Compound & Space group & Method & Result \\
\hline
AlSb & F-43m & HSEsol & magnetic moment 0.00 μB per atom \\
PbNbS3 & Pc & DFT (r2SCAN) & largest atomic moment 0.37 μB; magnetisation 0.00 T; size of the spin polarisation at Fermi level 0.0 %; lead of parallel spins over the best other order -14 meV per magnetic atom \\
LaWN$_3$ & Pna2$_1$, no. 33 & DFT (r2SCAN) & volume 13.0 Å³ per atom \\
Sc$_2$CoCuGa$_2$ & P2$_1$/m, no. 11 & DFT (PBE) & formation energy -0.52 eV per atom \\
MnCo$_2$Ni & Fm$\bar{3}$m, no. 225 & DFT (r2SCAN) & magnetic moment 1.91 μB per atom \\
Na$_2$TcO$_3$ & C2/m, no. 12 & DFT (r2SCAN) & magnetic moment 0.00 μB per atom \\
Cs$_2$SnF$_6$ & P$\bar{3}$m1, no. 164 & DFT (r2SCAN) & density 4.78 g/cm³; cohesive energy 4.12 eV/atom \\
LaY$_2$H$_4$ & R$\bar{3}$m, no. 166 & DFT (r2SCAN) & density 4.83 g/cm³; energy above competing phases 24 meV/atom; cohesive energy 3.73 eV/atom; states at Fermi level 0.32 per eV per atom \\